Formula; Symmetry; System; Functional; Remark; Result
IGZO; P2/m; S incorporated on the O sublattice (S_O), row-ordered Ga/Zn, q = +1, S = 1/2, O site coordinated by 2 Ga and 2 Zn (mean distance 2.03 Å), approximately Cs symmetry; HSE06; this charge is never the stable one; "net spin on all the Ga atoms -0.01 electrons; net spin on all the In atoms 0.00 electrons; net spin on all the O atoms 0.40 electrons; net spin on all the S atoms 0.57 electrons; net spin on all the Zn atoms 0.05 electrons"
wurtzite gallium nitride; P6_3mc; Ni incorporated on the Ga sublattice (Ni_Ga), q = 0, S = 3/2, approximately C_3v symmetry; PBEsol on HSE06 geometries; -; "net spin on all the Ga atoms 0.10 electrons; net spin on all the N atoms 1.19 electrons; net spin on all the Ni atoms 1.70 electrons"
β-gallium(III) oxide; -; interstitial Ga (Ga_i), spin-1/2 center with charge +2, near-Cs symmetry; HSE06; this charge is never the stable one; "net spin on all the Ga atoms 0.51 electrons; net spin on all the O atoms 0.49 electrons"